First-principles data

Task: estimate the hybrid DFT (HSE06) result for ZnCuTiMg (F-43m) (remark: without LO-TO splitting).
Answer: highest optical phonon frequency at Γ 286 cm^-1

Q: What does DFT (r2SCAN) give for Ga₆As₅Sb (P3m1) (remark: without LO-TO splitting)?
A: The highest optical phonon frequency at Γ is 271 cm^-1.

Task: estimate the PET-MAD-S 1.6 (machine-learned potential) result for ZrAuCsF₆ (C2) (remark: without LO-TO splitting).
Answer: highest optical phonon frequency at Γ 578 cm^-1

Task: estimate the PET-OMAD-S (machine-learned potential) result for Sn₃As₂SeS₅ (P1) (+1% biaxial (010) strain at constant perpendicular cell length) (remark: without LO-TO splitting).
Answer: highest optical phonon frequency at Γ 339 cm^-1

Task: estimate the DFT-PBEsol result for Al₅Ga₂As₂Sb₅ (R3m) ([0001] axis strained by +2.4%, remaining dimensions unchanged) (remark: without LO-TO splitting).
Answer: highest optical phonon frequency at Γ 342 cm^-1

Q: What does PET-OMat-S (machine-learned potential) give for half-Heusler BiMgCu (remark: without LO-TO splitting)?
A: The highest optical phonon frequency at Γ is 184 cm^-1.

Q: What does PET-OMAD-S (machine-learned potential) give for PdSrSi₃ (I4mm) (remark: without LO-TO splitting)?
A: The highest optical phonon frequency at Γ is 363 cm^-1.

Task: estimate the PET-MAD-S 1.6+D3(BJ) (machine-learned potential) result for Bi₂ZnCdRb₂ (P-6m2) (remark: without LO-TO splitting).
Answer: highest optical phonon frequency at Γ 159 cm^-1

Task: estimate the DFT (r2SCAN) result for Al₂CuMn (P4/mmm) (remark: without LO-TO splitting).
Answer: highest optical phonon frequency at Γ 371 cm^-1

Q: What does DFT (r2SCAN) give for Al₅P₂As₃ (I-4m2) (3 GPa) (remark: without LO-TO splitting)?
A: The highest optical phonon frequency at Γ is 467 cm^-1.

Q: What does DFT-PBEsol give for ScTiN (P-6m2) (remark: without LO-TO splitting)?
A: The highest optical phonon frequency at Γ is 621 cm^-1.

Task: estimate the DFT-PBEsol result for 9R-barium metasilicate ((11-20) in-plane biaxial strain of +2.4%) (remark: without LO-TO splitting).
Answer: highest optical phonon frequency at Γ 757 cm^-1

Task: estimate the DFT (r2SCAN) result for LiKGeCl₆ (F-43m) (remark: without LO-TO splitting).
Answer: highest optical phonon frequency at Γ 326 cm^-1

Q: What does hybrid DFT (HSE06) give for GaTa₂C (R-3m) (remark: without LO-TO splitting)?
A: The highest optical phonon frequency at Γ is 708 cm^-1.

Task: estimate the DFT-PBEsol result for InCu₄Sc (F-43m) (+1.6% uniaxial deformation along [001]) (remark: without LO-TO splitting).
Answer: highest optical phonon frequency at Γ 311 cm^-1

Q: What does DFT-PBEsol give for L11 PtPd (R-3m) (remark: without LO-TO splitting)?
A: The highest optical phonon frequency at Γ is 221 cm^-1.